Relaxed structures from a DFT study of an adlayer of NO on Al/Cu-terminated η2-CuAl(001) (axes b < c < a)

They can include metastable forms and reference structures, such as a clean host or a free molecule. Learned potentials proposed many of the starting structures, and made any amorphous part.

A slab (Al60Cu55NO), relaxed in rev-vdW-DF2 with the first 80 atoms held:
117
Lattice="11.861 0 0 -5.7262 10.3872 0 0 0 27.5" pbc="T T F"
Al 3.222 1.439 6
Cu 5.719 1.651 6.026
Al -0.295 3.516 6
Cu 2.202 3.728 6.026
Al 8.048 5.594 6
Cu -1.315 5.806 6.026
Al 4.531 7.671 6
Cu 7.028 7.883 6.026
Al 1.013 9.749 6
Cu 3.511 9.961 6.026
Al 8.217 1.863 6.053
Al 4.699 3.94 6.053
Al 1.182 6.018 6.053
Al -2.335 8.095 6.053
Al 6.008 10.173 6.053
Cu 1.074 1.818 7.314
Cu 9.417 3.895 7.314
Cu 5.9 5.973 7.314
Cu 2.382 8.05 7.314
Cu -1.135 10.128 7.314
Cu 10.333 1.429 7.399
Cu 6.815 3.507 7.399
Cu 3.298 5.584 7.399
Cu -0.219 7.662 7.399
Cu -3.737 9.739 7.399
Al 5.745 1.694 8.638
Al 2.228 3.772 8.638
Al -1.29 5.849 8.638
Al 7.054 7.926 8.638
Al 3.536 10.004 8.638
Al 2.954 0.985 8.86
Al -0.563 3.063 8.86
Al 7.78 5.14 8.86
Al 4.263 7.217 8.86
Al 0.745 9.295 8.86
Al 0.163 0.276 9.083
Al 8.507 2.353 9.083
Al 4.989 4.431 9.083
Al 1.472 6.508 9.083
Al -2.046 8.586 9.083
Cu 7.436 0.541 10.321
Cu 3.919 2.618 10.321
Cu 0.401 4.696 10.321
Cu -3.116 6.773 10.321
Cu 5.227 8.851 10.321
Cu 4.834 0.152 10.406
Cu 1.317 2.229 10.406
Cu -2.201 4.307 10.406
Cu 6.143 6.384 10.406
Cu 2.625 8.462 10.406
Al 9.552 0.107 11.668
Cu 0.189 0.319 11.694
Al 2.686 0.531 11.72
Al 6.035 2.185 11.668
Cu 8.532 2.397 11.694
Al -0.832 2.608 11.72
Al 2.517 4.262 11.668
Cu 5.015 4.474 11.694
Al 7.512 4.686 11.72
Al -1 6.34 11.668
Cu 1.497 6.551 11.694
Al 3.995 6.763 11.72
Al -4.518 8.417 11.668
Cu -2.02 8.629 11.694
Al 0.477 8.841 11.72
Cu 7.404 0.486 12.982
Cu 3.886 2.564 12.982
Cu 0.369 4.641 12.982
Cu -3.148 6.718 12.982
Cu 5.195 8.796 12.982
Cu 4.802 0.097 13.067
Cu 1.284 2.175 13.067
Cu -2.233 4.252 13.067
Cu 6.111 6.33 13.067
Cu 2.593 8.407 13.067
Al 0.214 0.362 14.305
Al 8.557 2.44 14.305
Al 5.04 4.517 14.305
Al 1.523 6.595 14.305
Al -1.995 8.672 14.305
Al 5.796 1.764 14.532
Al 2.266 3.843 14.531
Al -1.23 5.913 14.525
Al 3.549 10.101 14.503
Al 7.059 7.901 14.564
Al 7.845 5.154 14.746
Al 4.233 7.248 14.714
Al 3.005 1.073 14.803
Al -0.533 3.092 14.755
Al 0.765 9.338 14.76
Cu 5.393 9.203 15.943
Cu -3.82 9.611 15.876
Cu 10.294 1.244 16.119
Cu 6.752 3.382 16.084
Cu 3.229 5.444 16.084
Cu -2.863 7.19 16.096
Cu -0.307 7.509 16.106
Cu 7.713 0.97 16.175
Cu 4.207 3.075 16.189
Cu 0.668 5.099 16.194
Al 8.942 3.071 17.121
Al 5.443 5.188 17.138
Al 1.91 7.227 17.125
Cu 4.407 7.39 17.246
Cu 3.114 1.208 17.322
Al 5.552 1.292 17.29
Cu -0.455 3.148 17.279
Al 1.987 3.33 17.298
Cu 7.878 5.369 17.272
Al -1.509 5.457 17.301
Al -1.71 9.195 17.337
Cu 0.796 9.441 17.273
Al 3.328 9.61 17.293
Al 0.544 0.761 17.376
Al 6.923 7.773 17.491
N -4.345 9.529 18.002
O -2.962 9.759 18.566

A slab (Al60Cu55NO), relaxed in rev-vdW-DF2 with the first 80 atoms held:
117
Lattice="11.861 0 0 -5.7262 10.3872 0 0 0 27.5" pbc="T T F"
Al 3.222 1.439 6
Cu 5.719 1.651 6.026
Al -0.295 3.516 6
Cu 2.202 3.728 6.026
Al 8.048 5.594 6
Cu -1.315 5.806 6.026
Al 4.531 7.671 6
Cu 7.028 7.883 6.026
Al 1.013 9.749 6
Cu 3.511 9.961 6.026
Al 8.217 1.863 6.053
Al 4.699 3.94 6.053
Al 1.182 6.018 6.053
Al -2.335 8.095 6.053
Al 6.008 10.173 6.053
Cu 1.074 1.818 7.314
Cu 9.417 3.895 7.314
Cu 5.9 5.973 7.314
Cu 2.382 8.05 7.314
Cu -1.135 10.128 7.314
Cu 10.333 1.429 7.399
Cu 6.815 3.507 7.399
Cu 3.298 5.584 7.399
Cu -0.219 7.662 7.399
Cu -3.737 9.739 7.399
Al 5.745 1.694 8.638
Al 2.228 3.772 8.638
Al -1.29 5.849 8.638
Al 7.054 7.926 8.638
Al 3.536 10.004 8.638
Al 2.954 0.985 8.86
Al -0.563 3.063 8.86
Al 7.78 5.14 8.86
Al 4.263 7.217 8.86
Al 0.745 9.295 8.86
Al 0.163 0.276 9.083
Al 8.507 2.353 9.083
Al 4.989 4.431 9.083
Al 1.472 6.508 9.083
Al -2.046 8.586 9.083
Cu 7.436 0.541 10.321
Cu 3.919 2.618 10.321
Cu 0.401 4.696 10.321
Cu -3.116 6.773 10.321
Cu 5.227 8.851 10.321
Cu 4.834 0.152 10.406
Cu 1.317 2.229 10.406
Cu -2.201 4.307 10.406
Cu 6.143 6.384 10.406
Cu 2.625 8.462 10.406
Al 9.552 0.107 11.668
Cu 0.189 0.319 11.694
Al 2.686 0.531 11.72
Al 6.035 2.185 11.668
Cu 8.532 2.397 11.694
Al -0.832 2.608 11.72
Al 2.517 4.262 11.668
Cu 5.015 4.474 11.694
Al 7.512 4.686 11.72
Al -1 6.34 11.668
Cu 1.497 6.551 11.694
Al 3.995 6.763 11.72
Al -4.518 8.417 11.668
Cu -2.02 8.629 11.694
Al 0.477 8.841 11.72
Cu 7.404 0.486 12.982
Cu 3.886 2.564 12.982
Cu 0.369 4.641 12.982
Cu -3.148 6.718 12.982
Cu 5.195 8.796 12.982
Cu 4.802 0.097 13.067
Cu 1.284 2.175 13.067
Cu -2.233 4.252 13.067
Cu 6.111 6.33 13.067
Cu 2.593 8.407 13.067
Al 0.214 0.362 14.305
Al 8.557 2.44 14.305
Al 5.04 4.517 14.305
Al 1.523 6.595 14.305
Al -1.995 8.672 14.305
Al 5.788 1.773 14.53
Al 2.267 3.837 14.544
Al -1.234 5.93 14.522
Al 7.136 7.912 14.556
Al 3.491 10.055 14.558
Al -0.521 3.133 14.746
Al 4.254 7.205 14.719
Al 2.976 1.033 14.771
Al 7.851 5.154 14.765
Al 0.745 9.375 14.782
Cu 5.418 9.144 15.764
Cu 10.256 1.309 15.951
Cu 6.712 3.376 16.085
Cu 3.212 5.443 16.098
Cu -0.275 7.524 16.086
Cu -3.882 9.603 16.082
Cu 4.144 3.036 16.206
Cu 0.652 5.107 16.196
Cu -2.838 7.229 16.223
Cu 7.732 0.992 16.259
Al 8.914 3.072 17.12
Al 5.419 5.192 17.127
Al 1.915 7.244 17.136
Al -1.605 9.305 17.107
Cu 2.948 1.081 17.296
Al 5.493 1.291 17.294
Cu -0.491 3.121 17.262
Al 1.929 3.286 17.283
Al -1.53 5.424 17.292
Cu 7.836 5.361 17.279
Cu 4.322 7.412 17.292
Cu 0.94 9.466 17.305
Al 0.291 0.65 17.446
Al 6.902 7.702 17.511
Al 3.578 9.773 17.496
N 5.489 8.426 18.536
O 5.203 9.966 18.482

A slab (Al60Cu55N5O5), relaxed in rev-vdW-DF2 with the first 80 atoms held:
125
Lattice="11.861 0 0 -5.7262 10.3872 0 0 0 27.5" pbc="T T F"
Al 3.222 1.439 6
Cu 5.719 1.651 6.026
Al -0.295 3.516 6
Cu 2.202 3.728 6.026
Al 8.048 5.594 6
Cu -1.315 5.806 6.026
Al 4.531 7.671 6
Cu 7.028 7.883 6.026
Al 1.013 9.749 6
Cu 3.511 9.961 6.026
Al 8.217 1.863 6.053
Al 4.699 3.94 6.053
Al 1.182 6.018 6.053
Al -2.335 8.095 6.053
Al 6.008 10.173 6.053
Cu 1.074 1.818 7.314
Cu 9.417 3.895 7.314
Cu 5.9 5.973 7.314
Cu 2.382 8.05 7.314
Cu -1.135 10.128 7.314
Cu 10.333 1.429 7.399
Cu 6.815 3.507 7.399
Cu 3.298 5.584 7.399
Cu -0.219 7.662 7.399
Cu -3.737 9.739 7.399
Al 5.745 1.694 8.638
Al 2.228 3.772 8.638
Al -1.29 5.849 8.638
Al 7.054 7.926 8.638
Al 3.536 10.004 8.638
Al 2.954 0.985 8.86
Al -0.563 3.063 8.86
Al 7.78 5.14 8.86
Al 4.263 7.217 8.86
Al 0.745 9.295 8.86
Al 0.163 0.276 9.083
Al 8.507 2.353 9.083
Al 4.989 4.431 9.083
Al 1.472 6.508 9.083
Al -2.046 8.586 9.083
Cu 7.436 0.541 10.321
Cu 3.919 2.618 10.321
Cu 0.401 4.696 10.321
Cu -3.116 6.773 10.321
Cu 5.227 8.851 10.321
Cu 4.834 0.152 10.406
Cu 1.317 2.229 10.406
Cu -2.201 4.307 10.406
Cu 6.143 6.384 10.406
Cu 2.625 8.462 10.406
Al 9.552 0.107 11.668
Cu 0.189 0.319 11.694
Al 2.686 0.531 11.72
Al 6.035 2.185 11.668
Cu 8.532 2.397 11.694
Al -0.832 2.608 11.72
Al 2.517 4.262 11.668
Cu 5.015 4.474 11.694
Al 7.512 4.686 11.72
Al -1 6.34 11.668
Cu 1.497 6.551 11.694
Al 3.995 6.763 11.72
Al -4.518 8.417 11.668
Cu -2.02 8.629 11.694
Al 0.477 8.841 11.72
Cu 7.404 0.486 12.982
Cu 3.886 2.564 12.982
Cu 0.369 4.641 12.982
Cu -3.148 6.718 12.982
Cu 5.195 8.796 12.982
Cu 4.802 0.097 13.067
Cu 1.284 2.175 13.067
Cu -2.233 4.252 13.067
Cu 6.111 6.33 13.067
Cu 2.593 8.407 13.067
Al 0.214 0.362 14.305
Al 8.557 2.44 14.305
Al 5.04 4.517 14.305
Al 1.523 6.595 14.305
Al -1.995 8.672 14.305
Al 5.811 1.795 14.506
Al 7.1 7.94 14.528
Al 2.274 3.767 14.552
Al -1.35 5.877 14.563
Al 3.485 9.997 14.59
Al 2.999 1.007 14.711
Al -0.56 3.072 14.694
Al 7.777 5.157 14.746
Al 4.261 7.19 14.672
Al 0.724 9.378 14.8
Cu 10.298 1.298 15.903
Cu 0.561 4.971 15.852
Cu -0.226 7.459 15.94
Cu 5.432 9.18 15.852
Cu 4.143 2.993 16.036
Cu 3.128 5.489 16.023
Cu -3.825 9.618 15.984
Cu -2.921 7.202 16.082
Cu 7.647 0.988 16.158
Cu 6.67 3.413 16.167
Cu 4.262 7.528 17.114
Cu 2.871 1.216 17.215
Al 5.343 1.177 17.217
Cu -0.471 3.402 17.294
Cu 7.895 5.306 17.281
Al 8.854 2.99 17.384
Cu 0.96 9.506 17.398
Al 2.014 3.5 17.49
Al 5.288 5.151 17.453
Al -1.443 5.719 17.498
Al 6.775 7.606 17.469
Al 3.553 9.972 17.531
Al 0.553 0.399 17.868
Al -2.084 9.149 17.888
N 10.564 0.889 17.983
N -0.121 7.02 17.987
N 2.705 5.162 18.086
N 2.638 8.42 18.066
Al 1.718 6.749 18.387
O 10.133 2.251 18.519
O -0.488 8.429 18.457
N -4.598 9.089 18.5
O 4.033 5.123 18.748
O -3.328 9.007 19.164
O 2.451 7.947 19.475

A slab (Al60Cu55N5O5), relaxed in rev-vdW-DF2 with the first 80 atoms held:
125
Lattice="11.861 0 0 -5.7262 10.3872 0 0 0 27.5" pbc="T T F"
Al 3.222 1.439 6
Cu 5.719 1.651 6.026
Al -0.295 3.516 6
Cu 2.202 3.728 6.026
Al 8.048 5.594 6
Cu -1.315 5.806 6.026
Al 4.531 7.671 6
Cu 7.028 7.883 6.026
Al 1.013 9.749 6
Cu 3.511 9.961 6.026
Al 8.217 1.863 6.053
Al 4.699 3.94 6.053
Al 1.182 6.018 6.053
Al -2.335 8.095 6.053
Al 6.008 10.173 6.053
Cu 1.074 1.818 7.314
Cu 9.417 3.895 7.314
Cu 5.9 5.973 7.314
Cu 2.382 8.05 7.314
Cu -1.135 10.128 7.314
Cu 10.333 1.429 7.399
Cu 6.815 3.507 7.399
Cu 3.298 5.584 7.399
Cu -0.219 7.662 7.399
Cu -3.737 9.739 7.399
Al 5.745 1.694 8.638
Al 2.228 3.772 8.638
Al -1.29 5.849 8.638
Al 7.054 7.926 8.638
Al 3.536 10.004 8.638
Al 2.954 0.985 8.86
Al -0.563 3.063 8.86
Al 7.78 5.14 8.86
Al 4.263 7.217 8.86
Al 0.745 9.295 8.86
Al 0.163 0.276 9.083
Al 8.507 2.353 9.083
Al 4.989 4.431 9.083
Al 1.472 6.508 9.083
Al -2.046 8.586 9.083
Cu 7.436 0.541 10.321
Cu 3.919 2.618 10.321
Cu 0.401 4.696 10.321
Cu -3.116 6.773 10.321
Cu 5.227 8.851 10.321
Cu 4.834 0.152 10.406
Cu 1.317 2.229 10.406
Cu -2.201 4.307 10.406
Cu 6.143 6.384 10.406
Cu 2.625 8.462 10.406
Al 9.552 0.107 11.668
Cu 0.189 0.319 11.694
Al 2.686 0.531 11.72
Al 6.035 2.185 11.668
Cu 8.532 2.397 11.694
Al -0.832 2.608 11.72
Al 2.517 4.262 11.668
Cu 5.015 4.474 11.694
Al 7.512 4.686 11.72
Al -1 6.34 11.668
Cu 1.497 6.551 11.694
Al 3.995 6.763 11.72
Al -4.518 8.417 11.668
Cu -2.02 8.629 11.694
Al 0.477 8.841 11.72
Cu 7.404 0.486 12.982
Cu 3.886 2.564 12.982
Cu 0.369 4.641 12.982
Cu -3.148 6.718 12.982
Cu 5.195 8.796 12.982
Cu 4.802 0.097 13.067
Cu 1.284 2.175 13.067
Cu -2.233 4.252 13.067
Cu 6.111 6.33 13.067
Cu 2.593 8.407 13.067
Al 0.214 0.362 14.305
Al 8.557 2.44 14.305
Al 5.04 4.517 14.305
Al 1.523 6.595 14.305
Al -1.995 8.672 14.305
Al 5.788 1.81 14.522
Al 7.113 7.933 14.544
Al 2.271 3.747 14.567
Al -1.31 5.862 14.551
Al 4.259 7.204 14.62
Al 3.479 10.016 14.561
Al 2.995 0.988 14.734
Al -0.563 3.075 14.739
Al 7.791 5.158 14.752
Al 0.725 9.372 14.78
Cu 5.38 9.141 15.807
Cu 10.304 1.239 15.943
Cu 0.624 4.973 15.928
Cu 3.179 5.508 15.919
Cu -0.253 7.49 15.933
Cu 7.613 0.963 16.108
Cu 4.162 3.106 16.111
Cu -2.868 7.167 16.079
Cu -3.886 9.612 16.068
Cu 6.687 3.42 16.188
Cu 4.104 7.553 17.078
Cu 2.979 1.227 17.183
Al 5.386 1.237 17.236
Al 8.89 3.04 17.317
Cu 7.854 5.346 17.29
Cu -0.368 3.289 17.352
Al 6.704 7.616 17.405
Cu 0.952 9.5 17.382
Al -1.362 5.68 17.507
Al 3.414 9.835 17.529
Al 2.202 3.701 17.631
Al 5.182 5.184 17.554
Al -1.912 9.124 17.788
Al 1.881 6.651 17.892
N 10.395 0.791 17.993
N 1.284 2.116 18.013
N -0.018 7.013 17.956
N -4.505 9.23 18.139
Al 0.355 0.491 18.398
O 9.988 2.167 18.499
O -0.374 8.392 18.516
N 2.67 5.129 18.705
O -3.273 9.074 18.939
O 4.089 5.173 18.992
O 1.111 1.698 19.452

A slab (Al60Cu55N5O5), relaxed in rev-vdW-DF2 with the first 80 atoms held:
125
Lattice="11.861 0 0 -5.7262 10.3872 0 0 0 27.5" pbc="T T F"
Al 3.222 1.439 6
Cu 5.719 1.651 6.026
Al -0.295 3.516 6
Cu 2.202 3.728 6.026
Al 8.048 5.594 6
Cu -1.315 5.806 6.026
Al 4.531 7.671 6
Cu 7.028 7.883 6.026
Al 1.013 9.749 6
Cu 3.511 9.961 6.026
Al 8.217 1.863 6.053
Al 4.699 3.94 6.053
Al 1.182 6.018 6.053
Al -2.335 8.095 6.053
Al 6.008 10.173 6.053
Cu 1.074 1.818 7.314
Cu 9.417 3.895 7.314
Cu 5.9 5.973 7.314
Cu 2.382 8.05 7.314
Cu -1.135 10.128 7.314
Cu 10.333 1.429 7.399
Cu 6.815 3.507 7.399
Cu 3.298 5.584 7.399
Cu -0.219 7.662 7.399
Cu -3.737 9.739 7.399
Al 5.745 1.694 8.638
Al 2.228 3.772 8.638
Al -1.29 5.849 8.638
Al 7.054 7.926 8.638
Al 3.536 10.004 8.638
Al 2.954 0.985 8.86
Al -0.563 3.063 8.86
Al 7.78 5.14 8.86
Al 4.263 7.217 8.86
Al 0.745 9.295 8.86
Al 0.163 0.276 9.083
Al 8.507 2.353 9.083
Al 4.989 4.431 9.083
Al 1.472 6.508 9.083
Al -2.046 8.586 9.083
Cu 7.436 0.541 10.321
Cu 3.919 2.618 10.321
Cu 0.401 4.696 10.321
Cu -3.116 6.773 10.321
Cu 5.227 8.851 10.321
Cu 4.834 0.152 10.406
Cu 1.317 2.229 10.406
Cu -2.201 4.307 10.406
Cu 6.143 6.384 10.406
Cu 2.625 8.462 10.406
Al 9.552 0.107 11.668
Cu 0.189 0.319 11.694
Al 2.686 0.531 11.72
Al 6.035 2.185 11.668
Cu 8.532 2.397 11.694
Al -0.832 2.608 11.72
Al 2.517 4.262 11.668
Cu 5.015 4.474 11.694
Al 7.512 4.686 11.72
Al -1 6.34 11.668
Cu 1.497 6.551 11.694
Al 3.995 6.763 11.72
Al -4.518 8.417 11.668
Cu -2.02 8.629 11.694
Al 0.477 8.841 11.72
Cu 7.404 0.486 12.982
Cu 3.886 2.564 12.982
Cu 0.369 4.641 12.982
Cu -3.148 6.718 12.982
Cu 5.195 8.796 12.982
Cu 4.802 0.097 13.067
Cu 1.284 2.175 13.067
Cu -2.233 4.252 13.067
Cu 6.111 6.33 13.067
Cu 2.593 8.407 13.067
Al 0.214 0.362 14.305
Al 8.557 2.44 14.305
Al 5.04 4.517 14.305
Al 1.523 6.595 14.305
Al -1.995 8.672 14.305
Al -1.256 5.954 14.49
Al 7.108 7.895 14.547
Al 3.534 10.06 14.534
Al 5.754 1.678 14.569
Al 2.192 3.761 14.569
Al -0.594 3.074 14.713
Al 4.266 7.222 14.672
Al 0.767 9.307 14.729
Al 2.978 1.016 14.782
Al 7.849 5.176 14.8
Cu 5.421 9.116 15.833
Cu 6.732 3.36 15.933
Cu 0.584 5.077 15.929
Cu 3.257 5.459 15.905
Cu -3.886 9.626 15.943
Cu 4.074 3.01 16.015
Cu 7.692 0.924 16.066
Cu 10.303 1.226 16.081
Cu -2.816 7.155 16.115
Cu -0.246 7.504 16.145
Cu -0.367 3.203 17.179
Al -1.53 5.32 17.229
Cu 4.575 7.345 17.212
Al -1.643 9.271 17.303
Cu 0.853 9.485 17.271
Cu 3.089 1.324 17.421
Cu 7.827 5.458 17.396
Al 1.897 7.108 17.396
Al 3.419 9.583 17.425
Al 5.676 1.516 17.528
Al 2.148 3.779 17.546
Al 6.99 7.768 17.52
Al 5.258 4.841 17.614
Al 9.022 2.685 17.84
N 6.273 3.282 18.011
N -4.304 9.527 18.003
N 1.251 2.223 18.081
N 2.651 5.504 18.099
N 10.285 0.475 18.213
Al 0.286 0.587 18.431
O 7.641 3.669 18.525
O -2.899 9.834 18.511
O 4.028 5.715 18.659
O 9.55 1.466 19.021
O 0.956 1.834 19.502

A slab (Al60Cu55N5O5), relaxed in rev-vdW-DF2 with the first 80 atoms held:
125
Lattice="11.861 0 0 -5.7262 10.3872 0 0 0 27.5" pbc="T T F"
Al 3.222 1.439 6
Cu 5.719 1.651 6.026
Al -0.295 3.516 6
Cu 2.202 3.728 6.026
Al 8.048 5.594 6
Cu -1.315 5.806 6.026
Al 4.531 7.671 6
Cu 7.028 7.883 6.026
Al 1.013 9.749 6
Cu 3.511 9.961 6.026
Al 8.217 1.863 6.053
Al 4.699 3.94 6.053
Al 1.182 6.018 6.053
Al -2.335 8.095 6.053
Al 6.008 10.173 6.053
Cu 1.074 1.818 7.314
Cu 9.417 3.895 7.314
Cu 5.9 5.973 7.314
Cu 2.382 8.05 7.314
Cu -1.135 10.128 7.314
Cu 10.333 1.429 7.399
Cu 6.815 3.507 7.399
Cu 3.298 5.584 7.399
Cu -0.219 7.662 7.399
Cu -3.737 9.739 7.399
Al 5.745 1.694 8.638
Al 2.228 3.772 8.638
Al -1.29 5.849 8.638
Al 7.054 7.926 8.638
Al 3.536 10.004 8.638
Al 2.954 0.985 8.86
Al -0.563 3.063 8.86
Al 7.78 5.14 8.86
Al 4.263 7.217 8.86
Al 0.745 9.295 8.86
Al 0.163 0.276 9.083
Al 8.507 2.353 9.083
Al 4.989 4.431 9.083
Al 1.472 6.508 9.083
Al -2.046 8.586 9.083
Cu 7.436 0.541 10.321
Cu 3.919 2.618 10.321
Cu 0.401 4.696 10.321
Cu -3.116 6.773 10.321
Cu 5.227 8.851 10.321
Cu 4.834 0.152 10.406
Cu 1.317 2.229 10.406
Cu -2.201 4.307 10.406
Cu 6.143 6.384 10.406
Cu 2.625 8.462 10.406
Al 9.552 0.107 11.668
Cu 0.189 0.319 11.694
Al 2.686 0.531 11.72
Al 6.035 2.185 11.668
Cu 8.532 2.397 11.694
Al -0.832 2.608 11.72
Al 2.517 4.262 11.668
Cu 5.015 4.474 11.694
Al 7.512 4.686 11.72
Al -1 6.34 11.668
Cu 1.497 6.551 11.694
Al 3.995 6.763 11.72
Al -4.518 8.417 11.668
Cu -2.02 8.629 11.694
Al 0.477 8.841 11.72
Cu 7.404 0.486 12.982
Cu 3.886 2.564 12.982
Cu 0.369 4.641 12.982
Cu -3.148 6.718 12.982
Cu 5.195 8.796 12.982
Cu 4.802 0.097 13.067
Cu 1.284 2.175 13.067
Cu -2.233 4.252 13.067
Cu 6.111 6.33 13.067
Cu 2.593 8.407 13.067
Al 0.214 0.362 14.305
Al 8.557 2.44 14.305
Al 5.04 4.517 14.305
Al 1.523 6.595 14.305
Al -1.995 8.672 14.305
Al 5.789 1.807 14.511
Al -1.326 5.871 14.54
Al 7.098 7.927 14.546
Al 3.508 10.047 14.542
Al 2.245 3.682 14.637
Al 3.017 0.975 14.715
Al -0.589 3.049 14.686
Al 7.787 5.157 14.743
Al 4.258 7.236 14.695
Al 0.748 9.353 14.763
Cu 0.606 5.013 15.855
Cu 3.176 5.485 15.92
Cu -0.256 7.488 15.92
Cu 5.404 9.17 15.878
Cu 10.288 1.255 16.017
Cu -3.856 9.596 16.025
Cu 7.591 0.916 16.065
Cu 4.191 3.109 16.14
Cu -2.853 7.175 16.076
Cu 6.808 3.342 16.168
Cu 2.897 1.257 17.135
Cu -0.255 3.218 17.139
Al 5.337 1.23 17.218
Cu 4.414 7.474 17.231
Cu 7.979 5.285 17.285
Al 5.438 5.088 17.362
Cu 0.863 9.491 17.361
Al 9.017 2.962 17.468
Al -1.327 5.606 17.486
Al 6.913 7.598 17.453
Al 3.328 9.675 17.469
Al 1.752 7.025 17.637
Al 2.214 3.71 17.803
Al -2.022 9.182 17.845
N 1.159 1.989 17.938
Al 0.18 0.395 18.018
N 2.784 5.489 18.023
N -0.127 7.032 17.985
N 10.166 0.681 18.121
N -4.542 9.212 18.314
O 4.182 5.773 18.528
O -0.508 8.394 18.524
O 9.584 1.857 18.776
O -3.312 9.241 19.079
O 1.746 2.676 19.173

A slab (Al60Cu55N7O7), relaxed in rev-vdW-DF2 with the first 80 atoms held:
129
Lattice="11.861 0 0 -5.7262 10.3872 0 0 0 27.5" pbc="T T F"
Al 3.222 1.439 6
Cu 5.719 1.651 6.026
Al -0.295 3.516 6
Cu 2.202 3.728 6.026
Al 8.048 5.594 6
Cu -1.315 5.806 6.026
Al 4.531 7.671 6
Cu 7.028 7.883 6.026
Al 1.013 9.749 6
Cu 3.511 9.961 6.026
Al 8.217 1.863 6.053
Al 4.699 3.94 6.053
Al 1.182 6.018 6.053
Al -2.335 8.095 6.053
Al 6.008 10.173 6.053
Cu 1.074 1.818 7.314
Cu 9.417 3.895 7.314
Cu 5.9 5.973 7.314
Cu 2.382 8.05 7.314
Cu -1.135 10.128 7.314
Cu 10.333 1.429 7.399
Cu 6.815 3.507 7.399
Cu 3.298 5.584 7.399
Cu -0.219 7.662 7.399
Cu -3.737 9.739 7.399
Al 5.745 1.694 8.638
Al 2.228 3.772 8.638
Al -1.29 5.849 8.638
Al 7.054 7.926 8.638
Al 3.536 10.004 8.638
Al 2.954 0.985 8.86
Al -0.563 3.063 8.86
Al 7.78 5.14 8.86
Al 4.263 7.217 8.86
Al 0.745 9.295 8.86
Al 0.163 0.276 9.083
Al 8.507 2.353 9.083
Al 4.989 4.431 9.083
Al 1.472 6.508 9.083
Al -2.046 8.586 9.083
Cu 7.436 0.541 10.321
Cu 3.919 2.618 10.321
Cu 0.401 4.696 10.321
Cu -3.116 6.773 10.321
Cu 5.227 8.851 10.321
Cu 4.834 0.152 10.406
Cu 1.317 2.229 10.406
Cu -2.201 4.307 10.406
Cu 6.143 6.384 10.406
Cu 2.625 8.462 10.406
Al 9.552 0.107 11.668
Cu 0.189 0.319 11.694
Al 2.686 0.531 11.72
Al 6.035 2.185 11.668
Cu 8.532 2.397 11.694
Al -0.832 2.608 11.72
Al 2.517 4.262 11.668
Cu 5.015 4.474 11.694
Al 7.512 4.686 11.72
Al -1 6.34 11.668
Cu 1.497 6.551 11.694
Al 3.995 6.763 11.72
Al -4.518 8.417 11.668
Cu -2.02 8.629 11.694
Al 0.477 8.841 11.72
Cu 7.404 0.486 12.982
Cu 3.886 2.564 12.982
Cu 0.369 4.641 12.982
Cu -3.148 6.718 12.982
Cu 5.195 8.796 12.982
Cu 4.802 0.097 13.067
Cu 1.284 2.175 13.067
Cu -2.233 4.252 13.067
Cu 6.111 6.33 13.067
Cu 2.593 8.407 13.067
Al 0.214 0.362 14.305
Al 8.557 2.44 14.305
Al 5.04 4.517 14.305
Al 1.523 6.595 14.305
Al -1.995 8.672 14.305
Al 2.24 3.744 14.543
Al 7.105 7.941 14.54
Al 3.482 10.039 14.549
Al 5.757 1.717 14.566
Al -1.332 5.861 14.555
Al 2.957 0.977 14.702
Al -0.576 3.058 14.713
Al 7.789 5.182 14.717
Al 4.266 7.197 14.686
Al 0.754 9.337 14.77
Cu 5.361 9.107 15.829
Cu 10.353 1.228 15.939
Cu 4.141 3.019 15.942
Cu 0.553 4.951 15.873
Cu 3.122 5.493 15.924
Cu -0.221 7.459 15.945
Cu 6.777 3.397 16.022
Cu -2.872 7.196 16.024
Cu 7.626 0.96 16.077
Cu -3.874 9.619 16.072
Cu 3.052 1.216 17.166
Cu 7.954 5.365 17.233
Cu 4.325 7.49 17.28
Cu -0.336 3.346 17.397
Al 6.822 7.56 17.438
Cu 0.888 9.577 17.386
Al 5.463 1.43 17.518
Al 2.248 3.658 17.466
Al -1.425 5.658 17.506
Al 3.447 10.001 17.496
Al -2.003 9.233 17.833
Al 8.522 3.014 17.943
Al 5.603 4.689 17.894
N 10.456 0.863 18.033
N 1.347 2.133 18.038
N 2.769 5.363 18.027
N -0.146 7.025 17.978
N 2.614 8.447 18.079
N -4.545 9.233 18.161
Al 0.401 0.528 18.441
O 4.195 5.711 18.448
Al 1.671 6.834 18.418
O 10.112 2.278 18.464
N 6.021 2.936 18.48
O -0.49 8.44 18.46
O -3.334 9.043 18.996
O 7.265 2.786 19.188
O 1.206 1.727 19.476
O 2.384 8.051 19.5
